## Si(100)-(2×1) surface with every surface dimer terminated by one F per atom, etch step (*Si)2SiF2 → the surface without it + SiF2(g) (SiF2 leaving; once the site has reacted with 1 F2), lateral cell area of 1.18 nm²
r2SCAN+rVV10 results
zero-point contribution to ΔE_rxn to the separated products: -0.11 eV